First-principles data

With harmonic transition-state theory on optB88-vdW//rev-vdW-DF2, we obtain for the reaction Ru(acac)2(CO)2* → Ru(acac)(CO)2* + acac* on Ru(0001) precovered with 5.7 NH per nm² (1.59 nm² cell, acac: acetylacetonate) (remark: the same calculation in rev-vdW-DF2 missed its lab check on clean surfaces' barriers; any barrier to entering the layer is left out; DFT didn't follow the whole path; may be too fast, as any rise to the separated fragments isn't counted) a log10 of the reaction probability per collision from the gas (300 °C, if the layer doesn't block it) of 0.0.

Calculations on HCOOH(a) → COOH(a) + H(a) on the Mo(110) surface with a preadsorbed fluorine density of 7.1 atoms/nm² (simulation cell of 1.12 nm² in the surface plane) with harmonic transition-state theory on rev-vdW-DF2 (remark: this method missed its lab check on clean surfaces' barriers; the barrier may be too high, as the path starts above the reactants' lowest state; the layer rearranges into a higher form than its reference, and a lower one may exist; any barrier to entering the layer is left out) yield a log10 of the reaction probability per collision from the gas (300 °C, if the layer doesn't block it) of 0.0.